Calculations on ZnPtSb₃ [I4mm, no. 107] with r²SCAN+SOC yield a density of states within about 0.2 eV of the Fermi level of 0.476 states/eV per atom. Calculations on Al4Se3S [P3m1] (-1.5% biaxial strain in the (0001) plane, other dimensions held) with PET-OMAD-S+D3(BJ) (machine-learned potential) (remark: without LO-TO splitting) yield a highest zone-center phonon frequency of 479 cm-1.